With r2SCAN, we obtain for CsPSO₆ in P2₁/m a net magnetic moment of 0.00 μB/atom.
With r2SCAN+D4, we obtain for VOF₃ in P4₂nm a net magnetic moment of 0.00 μB/atom.